First-principles data

compound, space group, case, theory, remark, result
(1 1 0)-oriented BiPdCa surface, "F-43m, #216", t_film = 4.7 Å, PET-OMat-S (machine-learned potential), -, surface energy per unit area 0.6 J m-2
V3B4, "Immm, #71", -, HISS, -, calculated band gap E_g 0.0 eV
PbGa2Br6, "R3, #146", "Ge replacing Ga (site 1 of 2), 1 in every 8 substituted", DD-r2SCANH, doubtful, calculated largest energy gap near the Fermi level 2.438 eV
VOF3, "P21/c, #14", "two-dimensional (2D) nanosheet, 1 monolayer", rVV10, -, cleavage energy 0.2 J m-2